{"compound": "monoclinic Na5Ir2HF12", "space_group": "C2, no. 5", "system": "NSP calculation", "method": "DFT (r2SCAN)", "mass density [g/cm3]": 4.64, "cohesive energy per atom [eV/atom]": 3.90}
{"compound": "monoclinic AlCa2SbO6", "space_group": "P2_1/c, no. 14", "method": "DFT (r2SCAN)", "mass density [g/cm3]": 4.90, "energy relative to competing phases [meV/atom]": -12, "cohesive energy per atom [eV/atom]": 5.53}
{"compound": "1T-PdSe2", "space_group": "P-3m1", "method": "DFT-PBEsol", "calculated E_gap [eV]": 0.00, "experiment": "PdSe2 (orthorhombic, Pbca): band gap = 0.4 eV (polycrystal, thermal gap, p-type)"}
{"compound": "Mg2RuH2", "space_group": "I4/mmm", "method": "DFT (r2SCAN)", "calculated E_gap [eV]": 0.10}
{"compound": "Tl4GeO4", "space_group": "I41/a", "method": "G0W0 with spin-orbit coupling", "calculated E_gap [eV]": 3.09}
{"compound": "MgSnSeBr2", "space_group": "Cmcm", "method": "r2SCAN+rVV10", "calculated Kane energy parameter of the lowest vertical band-to-band transition [eV]": 1.10}
{"compound": "tetragonal Ti4O5", "space_group": "I4/m, no. 87", "method": "r2SCAN+rVV10", "width of the transparency window above the lowest plasmon [eV]": 0.12, "width of the hyperbolic energy window [eV]": 0.13, "chroma C*": 3, "lightness index L*": 91, "a* (redness/greenness)": -1, "CIELAB b*": 2}
{"compound": "rhombohedral KInS2O8", "space_group": "R-3, no. 148", "method": "DFT (r2SCAN)", "average volume per atom [Å³ per atom]": 13.7}
{"compound": "trigonal NbSeS", "space_group": "P-3m1, no. 164", "method": "r2SCAN+rVV10", "mass density [g/cm3]": 5.38, "energy relative to competing phases [meV/atom]": 11, "cohesive energy per atom [eV/atom]": 5.30, "total DOS at the Fermi energy [per eV per atom]": 0.39}
{"compound": "cubic Ti3LuH8", "space_group": "Pm-3m, no. 221", "method": "linear response in PBEsol", "EPC constant λ": 0.29}
{"compound": "NaPa3O8", "space_group": "C2/m", "method": "r2SCAN+rVV10", "frequency of the lowest-lying optic mode at the zone centre [cm^-1]": 99, "highest zone-centre phonon wavenumber with the longitudinal-optical (LO) correction [cm^-1]": 673}
{"compound": "PbSb2S4", "space_group": "R-3m", "method": "hybrid DFT (HSE06)", "calculated smallest direct gap [eV]": 0.96, "experiment": "PbSb2S4 (zinkenite, F5_6 orthorhombic, Pnma): band gap = 1.13 eV (300 K, photoconductivity spectra)"}
{"compound": "tetragonal TcTlO4", "space_group": "I4_1/a, no. 88", "method": "hybrid DFT (HSE06)", "calculated E_gap [eV]": 2.83}
{"compound": "trigonal Sn2Pb3Cs", "space_group": "P-3m1, no. 164", "method": "r2SCAN+rVV10, for the best-conducting or the mean polarisation", "lowest plasmon energy for the most conductive or the average polarisation [eV]": 9.95}
{"compound": "Na3VO4", "space_group": "C2", "method": "DFT (r2SCAN)", "magnetization M [μ_B/atom]": 0.00}
{"compound": "rhombohedral SnSr3SeS3", "space_group": "R3m, no. 160", "method": "hybrid DFT (HSE06)", "magnetization M [μ_B/atom]": 0.00}
{"compound": "SrCoSi", "space_group": "P4/nmm", "method": "r2SCAN+rVV10", "average volume per atom [Å³ per atom]": 22.5}
{"compound": "cubic NbAu3Se4", "space_group": "P-43m, no. 215", "method": "DFT (r2SCAN)", "ion-clamped dielectric constant (r²SCAN)": 8.12}
{"compound": "cubic CdCa3N", "space_group": "Pm-3m, no. 221", "method": "DFT (r2SCAN)", "mass density [g/cm3]": 3.43, "energy relative to competing phases [meV/atom]": 7, "cohesive energy per atom [eV/atom]": 3.11}
{"compound": "monoclinic Y2Cl3", "space_group": "C2/m, no. 12", "method": "DFT (r2SCAN)", "electronic contribution to the dielectric constant": 6.64}
{"compound": "trigonal Pb3SrTe2I4", "space_group": "P-3m1, no. 164", "method": "hybrid DFT (HSE06)", "calculated smallest direct gap [eV]": 1.73}
{"compound": "monoclinic YCCl", "space_group": "C2/m, no. 12", "method": "r2SCAN+rVV10", "average volume per atom [Å³ per atom]": 19.7}
{"compound": "NaSH", "space_group": "P63mc", "method": "r2SCAN+rVV10", "mass density [g/cm3]": 1.43, "energy relative to competing phases [meV/atom]": 101, "cohesive energy per atom [eV/atom]": 2.90, "experiment": "NaSH (rhombohedral, R-3m): density = 1.79 g/cm³"}
{"compound": "tetragonal PbTl2Ca", "space_group": "I4/mmm, no. 139", "system": "wavelength: 532, thickness: 10", "method": "PBEsol, from the optical spectrum", "plasma frequency of the conduction electrons [eV]": 5.87}
{"compound": "Cs2Hg3PbBi4", "space_group": "P-4m2", "method": "DFT (r2SCAN)", "average volume per atom [Å³ per atom]": 37.1}
{"compound": "CsCu2Cl3", "space_group": "Cmcm", "method": "the Bethe-Salpeter equation (on r2SCAN's bands)", "ΔEST [meV]": 212.0, "Eb^BSE (lowest singlet exciton) [eV]": 0.924, "E(first non-dark singlet) − E(S1) [meV]": 0.000}
{"compound": "triclinic Pd5Cs6Se12", "space_group": "P-1, no. 2", "method": "hybrid DFT (HSE06)", "calculated E_gap [eV]": 1.50}
{"compound": "cubic CoAgBaF6", "space_group": "F-43m, no. 216", "method": "r2SCAN+U, of the electrons alone, at long wavelengths", "real part of the refractive index": 1.656, "optical anisotropy Δn": 0.000}
{"compound": "triclinic NbBiO4", "system": "temperature: 300", "method": "Boltzmann equation in r2SCAN", "avg. lattice thermal conductivity (LTC) at 300 K with the r2SCAN meta-GGA [W/m-K]": 1.82, "minimum over directions of the lattice thermal conductivity κl at 300 K from r2SCAN Boltzmann transport [W/m-K]": 1.64, "ratio of maximum to minimum directional lattice thermal conductivity at 300 K from the Boltzmann transport equation with the r2SCAN functional": 1.20, "mean fractional phonon linewidth ⟨Γ/ω⟩ at T = 300 K from r²SCAN [%]": 4.2, "Wigner coherence term as a fraction of the total lattice thermal conductivity at 300 K (r2SCAN, Boltzmann transport) [%]": 33}
{"compound": "tetragonal Ir2TiLi", "space_group": "P4/mmm, no. 123", "system": "element: Ir", "method": "r2SCAN, initial state alone", "mean Ir 4f7/2 core-electron binding energy (CEBE) neglecting final-state effects [eV]": 59.59, "initial-state ΔEB of Ir 4f7/2 (max − min over sites) [eV]": 0.00}
{"compound": "tetragonal Mn2NaSbS", "space_group": "P4mm, no. 99", "method": "DFT (r2SCAN)", "cohesive energy per atom [eV/atom]": 3.23, "total DOS at the Fermi energy [per eV per atom]": 0.078}
{"compound": "tetragonal KBrCl", "space_group": "I4/mmm, no. 139", "method": "r2SCAN+rVV10", "magnetization M [μ_B/atom]": 0.00}